Q: What does rVV10 give for Se3TeZn4 in I4mm?
A: The bulk modulus is 26 GPa.

Q: What does PET-MAD-S 1.6 (machine-learned potential) give for K2O8PbW2 in R-3m?
A: The bulk modulus is 43 GPa.